[r²SCAN] monoclinic yttrium rhenium oxide (Y5Re2O12) [#12]: ρ_calc = 6.74 g/cc, formation energy ΔE_cp relative to the most competing phases = -15 meV/atom, cohesion energy = 6.86 eV/atom
[r2SCAN+rVV10] trigonal lithium rhodium telluride (LiRhTe2) [#164]: ρ_calc = 7.08 g/cc, formation energy ΔE_cp relative to the most competing phases = 34 meV/atom, cohesion energy = 3.80 eV/atom, electronic density of states at the Fermi level N(E_F) = 0.23 per eV per atom
[GGA-PBEsol] orthorhombic Ti-Zn-Ga compound Ti3Zn2Ga [#65]: ρ_calc = 6.39 g/cc, formation energy ΔE_cp relative to the most competing phases = -1 meV/atom, electronic density of states at the Fermi level N(E_F) = 0.97 per eV per atom
[r²SCAN] hexagonal erbium silicide (Er5Si3) [#193]: ρ_calc = 8.12 g/cc, formation energy ΔE_cp relative to the most competing phases = -57 meV/atom, electronic density of states at the Fermi level N(E_F) = 0.47 per eV per atom; vs experiment: density 8.267 g/cm³ (X-ray)
[r²SCAN] Mg6HfS8 [Fm-3m]: ρ_calc = 3.40 g/cc, formation energy ΔE_cp relative to the most competing phases = 10 meV/atom, cohesion energy = 4.38 eV/atom
[r2SCAN+U+rVV10] ZrO2 [P-31m], no spin: ρ_calc = 5.43 g/cc; vs experiment: ZrO2 (phase not stated): density 6.1 g/cm³ (ceramic, approximate value)
[r²SCAN] Pd5Ga3 [Pbam]: ρ_calc = 10.57 g/cc, formation energy ΔE_cp relative to the most competing phases = 13 meV/atom, cohesion energy = 4.26 eV/atom, electronic density of states at the Fermi level N(E_F) = 0.39 per eV per atom
[rev-vdW-DF2] trigonal PtTe2 (platinum ditelluride) [#164]: ρ_calc = 9.93 g/cc, formation energy ΔE_cp relative to the most competing phases = -72 meV/atom, electronic density of states at the Fermi level N(E_F) = 0.46 per eV per atom; vs experiment: density 10.16 g/cm³ (moncheite)
[r²SCAN] orthorhombic KBePO4 (potassium beryllium phosphate) [#33]: ρ_calc = 2.72 g/cc, formation energy ΔE_cp relative to the most competing phases = -85 meV/atom, cohesion energy = 5.47 eV/atom
[r²SCAN] orthorhombic gadolinium gallium oxide (Gd3GaO) [#62]: ρ_calc = 8.46 g/cc, formation energy ΔE_cp relative to the most competing phases = -4 meV/atom, cohesion energy = 5.09 eV/atom, electronic density of states at the Fermi level N(E_F) = 0.29 per eV per atom
[r²SCAN] trigonal indium ruthenium oxide (InRu2O6) [#164]: ρ_calc = 6.32 g/cc, formation energy ΔE_cp relative to the most competing phases = 78 meV/atom, cohesion energy = 4.79 eV/atom, electronic density of states at the Fermi level N(E_F) = 0.31 per eV per atom
[r²SCAN] tetragonal Fe-Pt compound Fe4Pt [#87]: ρ_calc = 11.02 g/cc, formation energy ΔE_cp relative to the most competing phases = 5 meV/atom, cohesion energy = 5.03 eV/atom, electronic density of states at the Fermi level N(E_F) = 0.53 per eV per atom